compound, case, functional, remark, quadrupole coupling C_Q of ⁶⁷Zn [MHz], field-gradient asymmetry η
a-InGaZnO4 (cooling rate 270 K/ps), "Zn atom (bonded to 5 O; 3.60 Å from the defect) at interstitial H (charge +1; as a hydroxyl; nearest metals Ga at 2.4 Å, In at 2.6 Å, In at 2.8 Å, Zn at 2.9 Å and Ga at 3.1 Å)", r2SCAN, such values missed their lab check; a learned potential made the glass, 28.0, 0.56